Computed values

When Bi on In's site in zinc-blende InP (F-43m) (charge 0, atom: P with 3 In at 2.54 to 2.55 Å and 1 Bi at 2.75 Å, 2.7 Å from the defect) is calculated with r2SCAN ΔSCF (remark: such values missed their lab check, which had only other elements; one k-point can split like atoms by about 0.3 eV), the core-level P 2p binding-energy shift (relative to the perfect crystal) is -0.27 eV, the initial-state part of the P 2p shift (relative to the perfect crystal) is -0.09 eV and the final-state (screening) part of the P 2p shift (relative to the perfect crystal) is -0.18 eV.